Formula & Symmetry & Case & Theory & Result \\
\hline
orthorhombic ClSbTe & Pnma, orthorhombic & - & r2SCAN+rVV10 & formation energy -0.55 eV/atom \\
trigonal Ir$_{3}$Lu$_{2}$Sc & P$\bar{3}$m1, trigonal & - & DFT-r2SCAN & density 15.01 g/cm³; energy above competing phases 19 meV/atom; cohesive energy 6.71 eV/atom; states at Fermi level 0.29 per eV per atom \\
Zn2NCl & Pna21 & - & r2SCAN+rVV10 & magnetic moment 0.00 μB/atom \\
tetragonal strontium orthotitanate (Sr$_{2}$TiO$_{4}$) & P4/mmm, tetragonal & - & DFT-r2SCAN & magnetic moment 0.00 μB/atom \\
tetragonal Dy$_{2}$InTl$_{5}$ & P4/mmm, tetragonal & - & DFT-r2SCAN & formation energy -0.34 eV/atom \\
tetragonal Cd$_{4}$CsRh$_{2}$ & P4/mmm, tetragonal & - & r2SCAN, from the Fermi surface & mean plasma frequency 3.41 eV \\
hexagonal AuGa$_{2}$Mg$_{6}$ & P$\bar{6}$2m, hexagonal & - & DFT-PBEsol & magnetic moment 0.00 μB/atom \\
orthorhombic gold(I) sulfide (Au$_{2}$S) & Pbcm, orthorhombic & temperature: 300, carriers: holes, doping: 19 & phonons at Γ and the response to a field (r2SCAN+rVV10) & static permittivity, as AMSET was given it 8.0; polar phonon's effective energy 14 meV \\